[GFN1-xTB (tight binding)] TiNbSe4 (No. 10), (001) biaxial strain, ε = -1% (remark: doubtful: it relaxed to a cell whose proportions differ from the given one's by over 8%): density of states within about 0.2 eV of the Fermi level = 1.323 states/eV per atom, energy relative to the unstrained cell = 0.501 meV/atom, mean in-plane stress, positive in tension = -0.706 GPa
[PBEsol] PdB (Cmcm): volume = 10.1 Å³/atom